Simulation summary

We ran scalar-relativistic CCSD(T) on the He–Ru pair (neutral atoms, isolated) (lowest electronic state found, classical scattering, repulsive part of the potential, vs. center-of-mass energy) (remark: not checked against measurements; less sure, as one determinant describes the pair poorly) and found that its momentum transfer cross-section σ_mt at a collision energy of 3000 eV is 0.117 Å². When adsorbed CH3CO2H on the bare (110) facet of RuO2 (molecular adsorption, coverage 0.85 nm⁻²) is calculated with r2SCAN+rVV10 (remark: the slab's magnetism is unchecked; the slab's magnetism is probably much exaggerated; at best metastable, as a reacted form is lower in r2SCAN+rVV10), the shortest bond from adsorbate O to surface Ru is 2.06 Å, the shortest H-bond donated by the adsorbate (O–H···O, H···acceptor distance) is 1.37 Å, the largest O-H bond length change upon adsorption is 0.108 Å, the largest C-O bond length change upon adsorption is -0.074 Å and the largest C-H bond length change upon adsorption is 0.005 Å. When an O atom (neighbours Ga at 1.83 Å (which has 4 O), Zn at 1.97 Å (4 O), Zn at 2.04 Å (4 O), In at 2.41 Å (5 O); 2.52 Å from the defect) at interstitial H (charge -1; as H on metal; nearest metals In at 1.9 Å, Zn at 2.1 Å, Ga at 2.1 Å, Zn at 2.3 Å and In at 3.1 Å) in non-crystalline InGaZnO4 is calculated with HSE06 on r2SCAN geometries (remark: such values missed their lab check; a learned potential made the glass; usually not the lowest form at this charge), the C_Q(¹⁷O) is -3.36 MHz and the EFG tensor asymmetry is 0.81. We ran r2SCAN+rVV10 on the reaction GeCl4(g) → GeCl3* + Cl* (dissociative adsorption) at the two atoms of one dimer (bare Si and bare Si) on otherwise hydrogen-covered silicon (001)-(2×1) surface (2.36 nm² surface cell) (remark: not checked against measurements) and found that its ΔE_ads before reaction (negative if bound) is -0.40 eV and its reaction energy relative to the separated reactants is -3.30 eV. When the Si_DB–H complex (Si back-bonded to Ge, O and Si) close to the interface of the HfO2/SiO2 bilayer with Si0.5Ge0.5(001) fully strained to Si (in Si0.5Ge0.5, 0.4 Å from interface 4 (lower (001) face of Si0.5Ge0.5, against SiO2)) is calculated with r2SCAN (remark: one site in one model; a lower structure may be missing; the same calculation in HSE06 missed its lab check), the ΔE(passivation) with H2 molecules as the source or sink of atoms, for ε_F at midgap in Si0.5Ge0.5 (negative values exothermic) is -1.32 eV. When the etch step (*CH2)SiF2(CH3) + HCl(g) → *CH3 + SiClF2(CH3)(g) (HCl breaking the last Si-C back bond) on OH-terminated SiO2(101) (α-cristobalite, single silanols, 4.9 OH nm⁻²) (1.63 nm² surface cell) is calculated with r2SCAN+rVV10 (remark: not checked against measurements), the energy of adsorption before reaction (negative = favourable) is -0.46 eV, the relative energy of the separated products (separated reactants = 0) is -0.63 eV, the ΔE_rxn from isolated reactants to adsorbed products (before desorption) is -1.06 eV and the energy required to desorb the volatile reaction product is 0.44 eV. We ran r2SCAN on an In atom (bonded to 5 O; 2.79 Å from the defect) at interstitial H (charge -1; as a hydroxyl; nearest metals Zn at 2.6 Å, In at 2.7 Å, In at 2.8 Å, Zn at 2.9 Å and Zn at 2.9 Å) in amorphous In-Zn oxide (In:Zn = 1:3) (remark: not checked against measurements; a learned potential made the glass; it may ionize in a larger cell; metals trap two of the electrons, and in HSE06 such forms are almost never as stable as charge +1; without the cell's charged background, about 0.2 eV higher per unit of positive charge; with the core hole its sign may differ) and found that its ΔE_B(In 1s, initial state) with respect to the pristine-film In average is 0.24 eV and its In 1s BE shift (initial state only, same atom, defective minus pristine) is 0.02 eV. When a Zn atom (with a share of the trapped electrons; neighbours O at 1.89, 2.02 and 2.06 Å; nearest metal Ga at 2.35 Å; 2.35 Å from the defect) at interstitial H (charge -1; as a hydroxyl; nearest metals Zn at 2.3 Å, In at 2.6 Å, Ga at 2.7 Å, In at 2.8 Å and Ga at 2.8 Å) in In-Ga-Zn oxide (amorphous, 1:1:4 metal atomic ratio) is calculated with LAK ΔSCF on r2SCAN geometries (remark: not checked against measurements; a learned potential made the glass; it may ionize in a larger cell; metals trap two of the electrons, and in HSE06 such forms are almost never as stable as charge +1; without the cell's charged background, about 0.2 eV higher per unit of positive charge), the zinc 2p core-level binding energy minus its mean value in the film without defects is -0.17 eV.